Lu2HfSnS6(0001) [R3, #146] by r2SCAN+rVV10 (remark: may be polar) → surface energy 0.5 J/m2
MgSi4C4O(11-21) [P3m1, #156] by GGA-PBEsol (remark: may be polar) → surface energy 2.9 J/m2
CoGaB [Cmcm], (010) surface, no spin by r²SCAN → surface energy 0.5 J/m2
CaPd2Ga2(104) [I4/mmm, #139] by GGA-PBEsol → surface energy 1.1 J/m2
Ni5AlGe [P4/mmm], (102) surface by r²SCAN → surface energy 2.1 J/m2
Ag4Cd2Al3(011) [Amm2, #38] by r²SCAN → surface energy 0.7 J/m2
Li2Ta5Os3Ir3Al2Sn3(101) [C2, #5] by r²SCAN → surface energy 2.2 J/m2
W2Si(210) [P42/mnm, #136] by r²SCAN → surface energy 2.3 J/m2
Mg3Zn5Pt4O16(110) [Cmm2, #35] by r²SCAN (remark: may be polar) → surface energy 1.6 J/m2
(SF6)(F2) [R-3], (01-18) surface by r2SCAN+rVV10 → surface energy 0.1 J/m2
BaRhPdInPb(201) [P4/nmm, #129] by r²SCAN → surface energy 0.8 J/m2
Ca3V12O29(BO3) [P1, #1], (10-1) facet by r²SCAN (remark: may be polar) → surface energy 0.6 J/m2
Bi3SBr7(01-12) [P3m1, #156] by r2SCAN+D4 → surface energy 0.2 J/m2
Nb2Mo2O11(110) [Pmn21, #31] by r²SCAN → surface energy 0.7 J/m2
Mg2Cd2TeS3 [Pmn21], (110) surface by r2SCAN+rVV10 → surface energy 0.5 J/m2
neodymium monosilicate (Nd2SiO5) [C2/c, #15], (001) facet by r²SCAN → surface energy 1.2 J/m2
NiCu3 [Cmmm], (001) surface, no spin by RPBE → surface energy 1.1 J/m2
PrWN3(02-21) [R3c, #161] by r²SCAN → surface energy 1.5 J/m2
lithium niobate-type magnesium metagermanate(01-15) by r²SCAN → surface energy 1.5 J/m2
Li2MgSnSe4(110) [Aem2, #39] by r2SCAN+rVV10 → surface energy 0.6 J/m2
3R-NbS2 [R3m], (0001) surface by r2SCAN+rVV10 → surface energy 0.2 J/m2
TiAl2Ge [I4/mmm], (114) surface by r²SCAN → surface energy 0.8 J/m2
NiGa16TiSn6O40(010) [P1, #1], nonmagnetic calculation by r²SCAN → surface energy 1.1 J/m2
RbKTa2Te2O12(010) [Imm2, #44] by r²SCAN → surface energy 1.2 J/m2